Computed values

Q: What does HSE06 give for an O vacancy decorated with 2 H near the interface of amorphous SiO2 on amorphous InGaZnO4 (model no. 2) (5.7 angstroms inside the SiO2 (amorphous) from interface 1) (remark: one site in one model; the passivant doesn't stay bonded at the defect; its depth differs with its charge)?
A: The net spin moment (charge state +4) is 0.00 μB.

Task: estimate the HSE06 result for an undercoordinated Si site (one dangling bond, three bonds to C) occupied by P instead of Si near the interface of SiO2 on {0001}-oriented 4H-SiC (interface 1 (SiO2 on the silicon face, (0001), of 4H-SiC), 0.8 Å into the 4H-SiC) (remark: one site in one model).
Answer: net spin moment (charge state 0) 0.00 μB, length of the P atom's shortest bond, to C (charge state 0) 1.886 Å and intrinsic atomic orbital (IAO) charge of the P atom (charge state 0) 0.55 e

Q: What does HSE06 give for V_O with 2 added H near the a-Al2O3/a-InGaZnO4 interface (1.5 angstroms inside the InGaZnO4 (amorphous) from interface 1) (remark: one site in one model)?
A: The net spin moment (charge state +2) is 0.00 μB.